- Sn-Bi compound SnBi (space group #64), (001) surface plane, 6.5 Å film: GGA-PBEsol (remark: doubtful) density of states within about 0.2 eV of the Fermi level 0.384 states/eV per atom